{"formula": "Ag3Au5Zn8", "sg": "Pm-3m", "xc": "DFT (PBEsol)", "remark": "doubtful: it includes the strain energy of another functional's geometry", "alloy formation enthalpy from the Pm-3m parent compounds AgZn and AuZn [meV/atom]": -15.01}